DFT results

HISS predicts that a silicon-on-carbon antisite defect (Si_C) in 3C-carborundum (F-43m) (total magnetic moment 1 μB for q = +1 and 0 μB for q = 0) (remark: this method missed its lab check) has a (0/+) charge transition level above the VBM of 0.49 eV and a (0/+) charge transition level below the CBM of 2.26 eV.
optB86b-vdW on r²SCAN geometries gives lanthanum diffusing by the vacancy mechanism in nickel monosilicide (Pnma) (substitutional on the Si site, paired with a Si vacancy, b < a < c setting) (remark: the same calculation in r2SCAN missed its lab check; may not be converged with the cell's size; an upper bound) an activation energy of diffusion at a fixed vacancy concentration of -0.31 eV.
r²SCAN gives N on Se's site next to a vacancy of Zn in zinc-blende ZnSe (F-43m) (charge -2, C3v symmetry, local vibrational mode: the 2nd highest of 2) a harmonic vibrational wavenumber of 315 cm^-1, a harmonic wavenumber for a supercell of 64 lattice sites with single-k-point sampling of 325 cm^-1 and a harmonic vibrational frequency with the defect's ¹⁴N replaced by ¹⁵N of 306 cm^-1.
r²SCAN predicts that an added Mo atom in a-Y2Si2O7 (charge state q = +5, lowest-energy site per supercell, averaged over supercells) (remark: a learned potential made the glass) has an atoms-in-molecules (AIM) charge on Mo of 2.62 e and a net spin moment of 1 Bohr magnetons.
r²SCAN+rVV10 predicts that one triplet O2 molecule in amorphous Al2O3 (at one cell's lowest site, centred 2.31 Å from the nearest atom of the undisturbed glass, closest contact O to Al 2.39 Å, at rest) (remark: a learned potential made the glass; the search can miss sites where the gas takes an electron or reacts) has a highest harmonic eigenfrequency of the guest with the glass immobilised of 1520 cm^-1, a 2nd highest harmonic vibrational wavenumber of the guest in the rigid glass of 240 cm^-1, a rigid-host harmonic frequency ω of guest mode 3 (in descending order of frequency) of 200 cm^-1, a 4th highest guest harmonic frequency in the frozen-host approximation of 170 cm^-1, a 5th highest guest harmonic frequency in the frozen-host approximation of 160 cm^-1 and a 6th highest guest harmonic frequency in the frozen-host approximation of 150 cm^-1.
DD-r²SCAN predicts that a tin–fluorine defect pair (Sn_Si–F_i) in elemental silicon-I (net magnetization 1 μB (q = 0), 0 μB (q = -1), metastable geometry for q = 0) (remark: one charge is never the lowest (negative U); such barriers missed their lab check, and real ones can be far lower) has a Marcus electron-capture barrier, q = 0 of 0.78 eV and a Marcus barrier for valence-band hole capture by the -1 charge state of 0.02 eV.
r²SCAN predicts that polar orthorhombic (Pca21) ZrO2 with Y on 12.5% of the cation sites and compensating vacancies on 3.12% of the O sites ((001) film at -2% biaxial strain, one quasi-random Zr28Y4O62 cell, single domain, axis 1 the long one and 3 along the polarization as counted from fluorite) (remark: not checked against measurements; a more distorted form of the stress-free polar phase is lower; linear only in small strains; functionals disagree widely) has a clamped-film piezoelectric coefficient d33,f along the film normal of 0.69 pm/V.
r²SCAN+rVV10//rev-vdW-DF2 predicts that CH2CHCHCH2 adsorbed on O-precovered Rh(211) with 5.6 O atoms per nm² (slab area 1.07 × 10⁻¹⁴ cm² per cell) (remark: the same calculation in rev-vdW-DF2 missed its lab check on clean surfaces; the layer rearranges into a higher form than its reference, and a lower one may exist; the search may have missed a lower arrangement of the layer; the slab's lower magnetic state isn't used) has an adsorption energy, with more negative values meaning stronger binding of -2.64 eV and a ΔΔE_ads vs. clean surface (positive = weaker binding) of 0.66 eV.
r²SCAN+rVV10 gives carbon (P63/mmc) (graphitic lattice, [-12-10] shear loading on (10-10), otherwise stress-free) (remark: past the first instability in r2SCAN+rVV10) a separation of the neighboring carbon atoms pulled apart most when sheared to 1.4% strain of 1.424 Å, a separation of the neighboring carbon atoms pulled apart most when sheared to 3.5% strain of 1.433 Å, a separation of the neighboring carbon atoms pulled apart most when sheared to 7% strain of 1.450 Å, a separation of the neighboring carbon atoms pulled apart most when sheared to 10.5% strain of 1.467 Å, a separation of the neighboring carbon atoms pulled apart most when sheared to 14% strain of 1.486 Å and a separation of the neighboring carbon atoms pulled apart most when sheared to 17.5% strain of 1.507 Å.
r²SCAN+rVV10//rev-vdW-DF2 predicts that SiH2I* on Co–Si-terminated CoSi(100) with 1.9 preadsorbed Cp groups per nm² (slab area 1.56 × 10⁻¹⁴ cm² per cell) (remark: the same calculation in rev-vdW-DF2 missed its lab check on clean surfaces; the slab's lower magnetic state isn't used; the clean surface's cell may differ in width) has a ΔΔE_ads vs. clean surface (positive = weaker binding) of 0.13 eV.
r²SCAN ΔSCF on r²SCAN+rVV10 geometries gives an O atom (in C7H9O3Ru; bonded to O and C; one of 2 alike) of the adsorbed product of the step O-Ru(EtCp)* + O3 → O-Ru(EtCpO3)* (earlier: Ru(EtCp)(dmpd) binds at O-H and loses dmpd as Hdmpd; dmpd = 2,4-dimethylpentadienyl) on SiO2(101) (α-cristobalite, single SiOH: 4.9 nm⁻²) (surface coverage 0.61 nm⁻²) (remark: not checked against measurements; the product may have lower forms; less sure, as electrons probably drifted into a level that the hole pulls down) an O 1s core-level shift with respect to O bound to another O in gaseous O3 of -2.69 eV and a final-state contribution to the O 1s core-level shift relative to O bonded to O in gas-phase O3 of -1.80 eV.
rev-vdW-DF2 on r²SCAN+rVV10 geometries predicts that the reaction Si-O + H2 → Si-H + H-O of one molecule with one Si-O bond in Zn2SiO4 glass (at one 1.62 Å bond between the attacked Si (bonded to 4 O) and the leaving O (bonded to 1 Si and 2 Zn, at 120° and 141° to the bond), selected for its low transition state) (remark: the same calculation in r2SCAN+rVV10 missed its lab check on reaction energies; a learned potential made the glass; other bonds change too; the search is unsure in glasses with a metal; reducing the cations instead may be far more favourable; the attacked bond doesn't fully break) has an energy of the product minus that of the free molecule plus the empty glass of 0.93 eV.
RPBE gives interfacial diffusion of Zn at the Rh(111)/α-Al2O3(0001) coincidence interface with Al termination (periodic interface cell with 3:1 surface cells, 30° between the lattices, Al2O3 strain -2.2% × -2.2%) (remark: the same calculation in r2SCAN missed its lab check; an idealized interface; the cell's two interfaces act on each other across the thin layer) a migration energy of the substitutional zinc–rhodium vacancy complex along [-101] of 1.49 eV and a migration energy of the substitutional zinc–rhodium vacancy complex along [1-21] of 1.49 eV.
r²SCAN+rVV10//rev-vdW-DF2 gives the reaction SiH(CH3)3* → SiH(CH3)2* + CH3* on Ru(0001) precovered with 3.1 Me-amd per nm² (1.59 nm² cell, Me-amd: N,N'-dimethylacetamidinate) (remark: the same calculation in rev-vdW-DF2 missed its lab check on clean surfaces' barriers; the barrier may be too high, as the path starts above the reactants' lowest state; the barrier may be too low, as DFT didn't follow the whole path) an E_TS − E_IS, with the adsorbed reactant as initial state of 2.40 eV and an energy of the activated complex relative to the reactant in the gas phase of 1.98 eV.
r²SCAN predicts that an O atom (bonded to 2 Ga and 1 Zn; 3.06 Å from the defect) at an O vacancy with one H 3.9 Å away (charge -1; as H on metal; the missing O was bonded to 1 In, 2 Ga and 1 Zn; the metals nearest to the vacant site are Zn at 1.5 Å, Ga at 1.8 Å, Ga at 2.1 Å, Zn at 2.6 Å and In at 3.6 Å) in a-In–Ga–Zn–O with cation ratio In:Ga:Zn = 2:3:1 (remark: not checked against measurements; a learned potential made the glass; metals trap two of the electrons, and in HSE06 such forms are almost never as stable as charge +1; without the cell's charged background, about 0.2 eV higher per unit of positive charge; with the core hole its sign may differ) has an O 1s binding energy shift in the initial-state approximation, relative to the O mean in the pristine film of -0.33 eV and an O 1s BE shift (initial state only, same atom, defective minus pristine) of 0.09 eV.
r²SCAN predicts that an interfacial In dangling bond backed by two P and one O, with H added, in Al2O3 on In-terminated InP(001) (site in InP, distance to interface 2 = 0.3 Å, lower (001) face terminated by cations, next to Al2O3) (remark: one site in one model; the defect moves or rebonds away from this site; a lower structure may be missing; not checked against measurements) has a hydrogen binding energy (> 0 if bound) relative to the interstitial 9.1 Å within InP, E_F at mid-gap of InP of 0.53 eV and an E_b (positive = bound) vs. H_i at 9.1 Å depth in InP, E_F = E_CBM of InP of 1.50 eV.